First-principles data

crystal & symmetry & expt. & functional & bulk modulus B$_{0}$ [GPa] \\
\hline
PrGaO$_{3}$ (praseodymium gallate) & Pnma, #62 & - & r2SCAN & 183 \\
Au4MoO5 & I-4 & - & r2SCAN+U & 20 \\
ordered Ta$_{0.5}$Nb$_{0.5}$C & P4/nmm, #129 & - & PBEsol & 334 \\
Cl12 Cr2 In3 K1 V2 & C2, #5 & - & r2SCAN & 34 \\
Co1 Ni2 Ta1 & Pmmn, #59 & - & r2SCAN & 231 \\
Al2 Mg1 Te4 & R$\bar{3}$m, #166 & - & r2SCAN+rVV10 & 29 \\
ilmenite-type manganese metastannate & - & MnSnO3 (perovskite, Pnma): bulk modulus 196 GPa (powder, isothermal, high-pressure phase, extrapolated to zero pressure, K' assumed 4, diamond anvil cell XRD) & r2SCAN+U & 158 \\
Al4 C4 Th1 & P2/m, #10 & - & r2SCAN & 141 \\
Ba31 Br1 H1 O31 & C2, #5 & - & r2SCAN & 66 \\
Co1 Se1 Te1 & Pbca, #61 & - & r2SCAN & 80 \\
CoS (cobalt monosulfide) & F$\bar{4}$3m, #216 & - & r2SCAN+rVV10 & 71 \\
B16 Bi8 Fe7 La1 O48 & P$\bar{1}$, #2 & - & r2SCAN+U & 133 \\